Within PBEsol ΔSCF on HSE06 geometries, a Hf atom (bonded to 7 O at 2.05 to 2.60 Å and 1 Cl at 2.52 Å; bonded to the added Cl; 0.8 Å into the orthorhombic Hf0.5Zr0.5O2 from the interface) at an O vacancy with added Cl (charge -1; 0.6 Å into the orthorhombic Hf0.5Zr0.5O2 from the interface) in a stack of orthorhombic Hf$_{0.5}$Zr$_{0.5}$O$_2$(100) slab supported on non-crystalline SiO$_2$ (remark: atoms' shifts narrowly missed their lab check; one small model of the interface; the alloy is an ordered stand-in; the frozen core made Hf's shifts 21% too large in test molecules) is found to have a core-level Hf 4f binding-energy shift (relative to the mean line inside the orthorhombic Hf0.5Zr0.5O2 without the defect) of -0.09 eV, an initial-state part of the Hf 4f shift (relative to the mean line inside the orthorhombic Hf0.5Zr0.5O2 without the defect) of 0.39 eV and a final-state (screening) part of the Hf 4f shift (relative to the mean line inside the orthorhombic Hf0.5Zr0.5O2 without the defect) of -0.48 eV.